formula	space group	method	permittivity at 633 nm (ε1)	permittivity at 633 nm (ε2)
monoclinic Ag₂Pd₄La₃	C2/m	DFT-r2SCAN	0.50	14
ScMgMo	P4/nmm	DFT-r2SCAN	-5.0	23
Sr3Cu3Zn	Cmcm	DFT-r2SCAN	-10	11
tetragonal FeMnTaTi	P4mm	DFT-r2SCAN	19	31
rhombohedral PtSrBaGe	R3m	r2SCAN+rVV10	-5.0	7.3
monoclinic Ru₂YCe₂	C2/c	DFT-r2SCAN	6.0	23
tetragonal ZnPt₂MgBa	I4̄m2	DFT-r2SCAN	1.1	13
Sr2Pd2In3	C2/m	DFT-r2SCAN	-5.9	14
YZrRh2	P4/mmm	DFT-r2SCAN	-2.0	12
hexagonal Al₃Cu₂RhHf₃	P6̄2m	DFT-r2SCAN	0.73	19
inverse Heusler CoMn₂Si	-	DFT-r2SCAN	16	20
YScCu4	Immm	DFT-r2SCAN	-12	8.0
cubic ZnAuPdSc	F4̄3m	DFT-r2SCAN	-8.1	3.4
tetragonal ZnIr₄La₂As₃	P4̄m2	DFT-r2SCAN	5.7	18
trigonal AlMn₂O₆	P3̄1m	r2SCAN+U	5.1	1.3
tetragonal Rh₂SrGeAs	I4mm	DFT-r2SCAN	2.5	19
hexagonal RuFe₃Y₂	P6₃/mmc	DFT-r2SCAN	-1.6	21
tetragonal Pt₄Pd₂Y₂Si	I4/mmm	DFT-r2SCAN	-1.9	23
Ti6SiSb2	P-62m	DFT-r2SCAN	-4.6	15
tetragonal AuIrMg₂	P4/mmm	DFT-r2SCAN	-5.3	17
trigonal Au₂AcRbSb₂	P3̄m1	r2SCAN+rVV10	1.8	14
rhombohedral Sn₂Ni₂TiSc	R3m	DFT-r2SCAN	9.1	22
ZrPdAl	P63/mmc	DFT-r2SCAN	-4.9	20
Dy2Cu12Ga5	R-3m	DFT-r2SCAN	-11	13